DFT results

monoclinic Na3LiN12 (space group C2/m) was studied in PET-MAD-S 1.6 (machine-learned potential), where its transverse speed of sound in a polycrystal equals 2.568 km/s and its elastic Debye temperature equals 361.0 K.
Within PBEsol, InGaSSe (space group Pmn21) is found to have a transverse speed of sound in a polycrystal of 2.094 km/s and an elastic Debye temperature of 244.3 K.
monoclinic SrPb2Sn3Se9 (space group C2) was studied in MACE-MPA-0 (machine-learned potential) (remark: doubtful: it relaxed to a cell whose proportions differ from the given one's by over 8%), where its transverse speed of sound in a polycrystal equals 0.880 km/s and its elastic Debye temperature equals 92.10 K.
HfZr3Re8 (space group P3m1) was studied in PET-MAD-S 1.6 (machine-learned potential), where its transverse speed of sound in a polycrystal equals 1.393 km/s and its elastic Debye temperature equals 181.4 K.
tetragonal Nb4CrFeB4 (space group P4/m) was studied in MACE-MPA-0 (machine-learned potential), where its transverse speed of sound in a polycrystal equals 4.570 km/s and its elastic Debye temperature equals 672.5 K.
cubic Mn4Rh3AuSb4 (space group P-43m) was studied in SevenNet-l3i5 (machine-learned potential), where its transverse speed of sound in a polycrystal equals 1.615 km/s and its elastic Debye temperature equals 201.5 K.
orthorhombic LaScCo2GeSi (space group Imm2) was studied in PBEsol, where its transverse speed of sound in a polycrystal equals 2.286 km/s and its elastic Debye temperature equals 291.5 K.
Within PET-OMat-S (machine-learned potential), triclinic Cu4Hg2Si2S4Te3Se (space group P1) is found to have a transverse speed of sound in a polycrystal of 1.992 km/s and an elastic Debye temperature of 232.9 K.
Within MACE-MPA-0 (machine-learned potential), monoclinic Al8P5Bi2As (space group Pm) is found to have a transverse speed of sound in a polycrystal of 2.847 km/s and an elastic Debye temperature of 331.9 K.
triclinic Sc2HfZr2Co2 (space group P1) was studied in PET-OMat-S (machine-learned potential), where its transverse speed of sound in a polycrystal equals 2.116 km/s and its elastic Debye temperature equals 262.9 K.
monoclinic HgIn2PbCl4 (space group C2/m) was studied in PBEsol (remark: doubtful: it relaxed to a cell whose proportions differ from the given one's by over 8%), where its transverse speed of sound in a polycrystal equals 1.196 km/s and its elastic Debye temperature equals 130.9 K.
NaAgGa2Se4 (space group I-4) was studied in PBEsol, where its transverse speed of sound in a polycrystal equals 1.542 km/s and its elastic Debye temperature equals 176.2 K.
Within Stillinger-Weber (force field), trigonal ZnHg5Te6 (space group P31m) is found to have a transverse speed of sound in a polycrystal of 1.405 km/s and an elastic Debye temperature of 146.9 K.
monoclinic Co3CuNi (space group Cm) was studied in PET-OMat-S (machine-learned potential), where its transverse speed of sound in a polycrystal equals 2.997 km/s and its elastic Debye temperature equals 448.2 K.
Within PET-OMat-S (machine-learned potential), Hf4Fe4Ir2Rh2Al3In (space group Fmm2) is found to have a transverse speed of sound in a polycrystal of 2.810 km/s and an elastic Debye temperature of 377.9 K.
Within MACE-MPA-0 (machine-learned potential), triclinic Ir4Sb3AsTe4 (space group P1) is found to have a transverse speed of sound in a polycrystal of 2.623 km/s and an elastic Debye temperature of 309.0 K.
monoclinic CaMg3C6 (space group Pm) was studied in Hartree-Fock, where its transverse speed of sound in a polycrystal equals 4.306 km/s and its elastic Debye temperature equals 589.3 K.
trigonal CsRbMgFeH6 (space group P3m1) was studied in PBEsol, where its transverse speed of sound in a polycrystal equals 1.984 km/s and its elastic Debye temperature equals 263.9 K.
orthorhombic Zr6Bi2SbO6 (space group Fmmm) was studied in MACE-MPA-0 (machine-learned potential), where its transverse speed of sound in a polycrystal equals 2.350 km/s and its elastic Debye temperature equals 309.0 K.
Within SevenNet-0 (machine-learned potential), La2Cu8AlIn (space group Immm) is found to have a transverse speed of sound in a polycrystal of 1.920 km/s and an elastic Debye temperature of 249.7 K.
Within EAM (force field), orthorhombic Co5NiCu10 (space group Amm2) is found to have a transverse speed of sound in a polycrystal of 2.612 km/s and an elastic Debye temperature of 384.3 K.
Within r²SCAN, monoclinic La3YSn4 (space group Cm) is found to have a transverse speed of sound in a polycrystal of 2.237 km/s and an elastic Debye temperature of 235.7 K.
Within PET-OMat-S (machine-learned potential), tetragonal La4Co3PdGe4N4 (space group I-42m) is found to have a transverse speed of sound in a polycrystal of 2.881 km/s and an elastic Debye temperature of 375.7 K.
monoclinic PbBi2TeSe3 (space group P2/m) was studied in GFN1-xTB (tight binding), where its transverse speed of sound in a polycrystal equals 1.603 km/s and its elastic Debye temperature equals 178.6 K.